Simulation summary

Task: estimate the DFT-r2SCAN result for Ag on Ge's site in diamond-cubic Ge in Fd-3m (in its lowest form at each charge) (remark: the spin is unsure).
Answer: relaxation volume ΔV_rel of the -1 charge state, Fermi energy at the valence band edge 5.5 Å3, relaxation volume (charge state -1, electron reservoir at the CBM) -2.0 Å3, min. slope of formation energy vs. (001) biaxial tensile strain across orientational variants of the defect, q = -1, E_F = VBM -157 meV/%, largest (most positive) strain derivative of the formation energy among defect orientations, (001) biaxial tension, charge state -1, Fermi level at the valence band maximum 31 meV/%, strain sensitivity of the defect formation energy under [110] uniaxial tensile stress, signed minimum over orientations (q = -1, Fermi level at VBM) -77 meV/% and formation energy change per unit tensile strain under [110] uniaxial stress, highest value over orientations, q = -1, E_F at the valence band maximum 15 meV/%

Task: estimate the DFT-r2SCAN result for W substituting for Hf next to S substituting for O in monoclinic hafnium(IV) oxide (in its lowest form at each charge) (remark: not checked against measurements).
Answer: relaxation volume ΔV_rel of the +1 charge state, Fermi energy at the valence band edge 9.8 Å3 and relaxation volume (charge state +1, electron reservoir at the CBM) 10.7 Å3

Q: What does DD-r2SCAN give for Mn substituting for Ga next to Be substituting for Ga in wurtzite gallium mononitride in P6₃mc (in its lowest form at each charge) (remark: not checked against measurements)?
A: The relaxation volume of the defect with charge 0 is -7.1 Å3, the biaxial strain coefficient of the formation energy, (001) plane, tensile strain positive, charge state q = 0 is 123 meV/%, the minimum ∂E_form/∂ε over orientations, uniaxial tension along [100] with lateral relaxation, charge state 0 is -4 meV/% and the maximum ∂E_form/∂ε over orientations, uniaxial tension along [100] with lateral relaxation, charge state 0 is 64 meV/%.

Task: estimate the DFT-HSE06 result for Y on Hf's site next to Y on Zr's site in HfZrO4 in Pc (an ordered alloy, in its lowest form at each charge) (remark: the pair may not be bound; not checked against measurements).
Answer: relaxation volume ΔV_rel of the -2 charge state, Fermi energy at the valence band edge 14.5 Å3, relaxation volume (charge state -2, electron reservoir at the CBM) 11.0 Å3, linear strain dependence of the formation energy under in-plane biaxial tension on (001), defect charge -2, Fermi level pinned at the valence band edge -246 meV/% and slope of defect formation energy vs. tensile strain, uniaxial stress along [100], charge -2, Fermi level at the valence band edge -22 meV/%